Q: What does rev-vdW-DF2 give for the reaction Ir(chd)* → Ir* + chd* on Ir(211) (chd: 1,3-cyclohexadiene) (remark: the barrier may be far too high, as the path may not begin at the reactant's lowest pose; DFT didn't follow the whole path)?
A: The Ir-C distance in the transition state (breaking bond) is 2.13 Å, the magnitude of the transition state's imaginary frequency (rigid slab) is 51 cm-1, the net Bader charge on the adsorbate in the transition state is 0.19 e and the zero-point correction to the forward barrier is 0.02 eV.